According to r²SCAN+rVV10, monoclinic GaFeCs2S4 (C2) has a maximum local moment m_max of 3.60 μ_B, a Js of 0.00 T and an energy of the lowest non-ferromagnetic order relative to the ferromagnetic state of -28 meV per magnetic atom.
According to r²SCAN+rVV10, rhombohedral AgCaI3 (R-3m) has an E_form of -1.22 eV/atom.
When TiLi2O3 (C2/c) is measured, the formation enthalpy is -1670.7 kJ/mol (298.15 K). According to DFT (r2SCAN), orthorhombic TiLi2O3 (Fddd) has an E_form of -2.87 eV/atom.
At the r²SCAN+rVV10 level, NaLa2TaO6 (R3) shows a B of 83 GPa, a modulus of rigidity of 52 GPa and a Young's modulus E of 130 GPa.
According to DFT (r2SCAN), orthorhombic VScO4 (Cmcm) has a modulus of rigidity of 50 GPa and a Young's modulus E of 128 GPa.
At the DFT (PBE) level, cubic PtFe3 (Fm-3m) shows an E_form of -0.07 eV/atom.
At the hybrid DFT (HSE06) level, trigonal Cd2ICl (P3m1) shows a calculated band gap of 2.43 eV.
According to DFT (PBE), B7O9F3 (R3) has a calculated band gap of 6.41 eV.